{"formula": "one additional Ge atom in an amorphous SiOₓ network with x = 1.5", "case": "net charge 0, mean of the cells", "xc": "DFT-r2SCAN", "remark": "the glass is a bond-switching model", "total magnetization at the starting point of the migration path [μ_B]": 0.0, "distance between Ge and the closest neighboring atom in the initial configuration for migration [Å]": 2.30, "distortion energy of the amorphous matrix in the initial state of migration [eV]": 4.78}